Calculated properties

- the reaction Ti(CH3CH(CH2)O)(CH3CH(CH3)O)* → Ti(CH3CH(CH3)O)* + CH3CH(CH2)O* on Si/Ti-terminated Ti5Si3(0001): optB88-vdW//rev-vdW-DF2 (remark: the same calculation in rev-vdW-DF2 missed its lab check; the program warned about an electronic state) E_TS − E_IS, with the adsorbed reactant as initial state 1.61 eV
- gaseous Ge(hmds)(OH), name: (bis(trimethylsilyl)amido)(hydroxo)germanium: binary-encounter-Bethe (BEB) theory on Hartree-Fock orbitals with an ωB97M-V threshold (remark: this method missed its lab check) σ_max (total electron-impact ionization) 30.1 Å²
- bare GaSb(110), etch step (*Cl)(*SbCl)GaCl2 → the surface without it + GaCl3(g) (GaCl3 leaving; once the site has reacted with 3 Cl2), 1.58 nm² cell: rev-vdW-DF2//r2SCAN+rVV10 (remark: not checked against measurements; it's only for a move to another site; other bonds change too; the saddle may be that of another motion) E_a (relative to an intermediate) 0.63 eV, activation energy of the reverse reaction, measured from the adsorbed products 1.12 eV, overall energy barrier, desorption included (largest energy rise from any state to any later state) 1.40 eV
- AlN, substitutional gold impurity at the aluminum site, charge -1, spin 1/2, about C3v symmetry, nucleus: Al with 4 N at 1.84 to 1.91 Å, 3.09 Å from the atom with the most spin, mean of 3 alike: r2SCAN on HSE06 geometries (remark: the isotropic part lacks core polarization) isotropic hyperfine parameter a for ²⁷Al 2.51 MHz, ²⁷Al dipolar hyperfine coupling b (A_∥ = a_iso + 2b) 0.86 MHz